First-principles data

r2SCAN predicts that an ultrathin sheet of ordered GaTe$_{0.125}$Se$_{0.375}$S$_{0.5}$ (remark: doubtful: the cell and its end members may not have kept one structure) has an energy of mixing from Ga2SeS and Ga2TeS as such sheets of -0.601 meV/atom.
HSE06 predicts that a sheet of Ga6TeSe2S3 (remark: doubtful: it includes the strain energy of another functional's geometry) has an energy of mixing from Ga2SeS and Ga2TeS as such sheets of -3.454 meV/atom.